DFT results

Compound & Symmetry & System & Functional & Result \\
\hline
NdPt2SiGe & No. 107 & 1/1 SL & MACE-MPA-0 (machine-learned potential) & bulk modulus 112 GPa \\
Mg4Ta2Pd3Pt3 & No. 51 & 2/2 SL & DFT (PBEsol) & formation energy -0.66 eV/atom \\